scandium tungsten carbide Sc2WC3 [C2/m] by Meep, on r2SCAN -> contrast for dense lines and spaces on the mask 96.1 %, mask-induced best-focus difference between two pitches 5.8 nm
BaRe4Si4 [I4/m] by Meep, on r2SCAN -> contrast for dense lines and spaces on the mask 95.1 %, mask-induced best-focus difference between two pitches 6.3 nm
cobalt aluminum silicide Co2AlSi2 [P3m1] by Meep, on r2SCAN -> contrast for dense lines and spaces on the mask 95.1 %, mask-induced best-focus difference between two pitches 5.3 nm
hafnium rhenium silicide HfReSi [P-62m] by Meep, on r2SCAN -> contrast for dense lines and spaces on the mask 96.1 %, mask-induced best-focus difference between two pitches 6.0 nm
intermetallic Nb5AlSn2 [I4/mcm] by Meep, on r2SCAN -> contrast for dense lines and spaces on the mask 96.4 %, mask-induced best-focus difference between two pitches 5.9 nm
intermetallic MgPtBi [F-43m] by Meep, on r2SCAN+rVV10 -> contrast for dense lines and spaces on the mask 95.7 %, mask-induced best-focus difference between two pitches 6.4 nm
rhenium osmium boride ReOsB4 [Pmm2] by Meep, on r2SCAN -> contrast for dense lines and spaces on the mask 96.2 %, mask-induced best-focus difference between two pitches 5.6 nm
silver tin antimonide AgSn2Sb3 [Cc] by Meep, on r2SCAN+rVV10 -> contrast for dense lines and spaces on the mask 93.0 %, mask-induced best-focus difference between two pitches 14.7 nm
La4IrO7 [C2/m] by Meep, on r2SCAN -> contrast for dense lines and spaces on the mask 99.8 %, mask-induced best-focus difference between two pitches 14.9 nm
L10 TaIr by Meep, on r2SCAN -> contrast for dense lines and spaces on the mask 93.6 %, mask-induced best-focus difference between two pitches 6.0 nm
copper palladium oxide CuPdO2 [Pmmm] by Meep, on r2SCAN -> contrast for dense lines and spaces on the mask 98.2 %, mask-induced best-focus difference between two pitches 6.0 nm
intermetallic Y2Ir3Cu [P4_332] by Meep, on r2SCAN -> contrast for dense lines and spaces on the mask 94.5 %, mask-induced best-focus difference between two pitches 7.7 nm
NiRhIn2 [P4/mmm] by Meep, on r2SCAN+rVV10 -> contrast for dense lines and spaces on the mask 93.3 %, mask-induced best-focus difference between two pitches 6.5 nm
hafnium copper silicide HfCuSi [I4/mmm] by Meep, on r2SCAN -> contrast for dense lines and spaces on the mask 94.9 %, mask-induced best-focus difference between two pitches 6.0 nm
intermetallic MnOsAl4 [P4/mmm] by Meep, on r2SCAN -> contrast for dense lines and spaces on the mask 92.1 %, mask-induced best-focus difference between two pitches 7.1 nm
perovskite SrOsO3 [Pnma] by Meep, on r2SCAN -> contrast for dense lines and spaces on the mask 99.9 %, mask-induced best-focus difference between two pitches 15.8 nm
intermetallic TiWRe2 [Fm-3m] by Meep, on r2SCAN -> contrast for dense lines and spaces on the mask 90.6 %, mask-induced best-focus difference between two pitches 11.8 nm
PrRu2Si2 [I4/mmm] by Meep, on r2SCAN -> contrast for dense lines and spaces on the mask 98.5 %, mask-induced best-focus difference between two pitches 6.2 nm
Pt3Ge2Te [Pnma] by Meep, on r2SCAN -> contrast for dense lines and spaces on the mask 93.9 %, mask-induced best-focus difference between two pitches 7.9 nm
Ir6Ga2B [Fm-3m] by Meep, on r2SCAN+rVV10 -> contrast for dense lines and spaces on the mask 96.7 %, mask-induced best-focus difference between two pitches 5.3 nm
ScWMoB6 [Pbam] by Meep, on r2SCAN -> contrast for dense lines and spaces on the mask 97.2 %, mask-induced best-focus difference between two pitches 5.3 nm
PrOs2Si2 [I4/mmm] by Meep, on r2SCAN -> contrast for dense lines and spaces on the mask 97.2 %, mask-induced best-focus difference between two pitches 5.7 nm
hafnium tantalum arsenide HfTa4As5 [R3m] by Meep, on r2SCAN -> contrast for dense lines and spaces on the mask 94.4 %, mask-induced best-focus difference between two pitches 5.2 nm
Ta2W2FeB4 [C2/m] by Meep, on r2SCAN -> contrast for dense lines and spaces on the mask 95.8 %, mask-induced best-focus difference between two pitches 5.7 nm